{"formula": "monoclinic KO3Cl", "case": "F at the Cl position, 1 in every 8 substituted", "xc": "DFT-PBEsol", "energy of substitution [eV]": 3.68}
{"formula": "ordered Hf0.5Ti0.5Se2", "sg": "P-3m1", "case": "S at the Se position (next to 3 Ti), 1 in every 16 substituted", "xc": "DFT (LDA)", "remark": "doubtful: it includes the strain energy of another functional's geometry", "energy of substitution [eV]": -0.51}